Simulation summary

Crystal & Method & W$_{sep}$ [J/m^2] & Shortest nearest-neighbor distance across the interface [angstrom] & Interface dipole potential step ΔV [eV] \\
\hline
monoclinic Te$_{2}$O$_{5}$(100) with a hexagonal MoTe$_{2}$(0001) overlayer & r2SCAN+rVV10 & 0.47 & 1.88 & -2.62 \\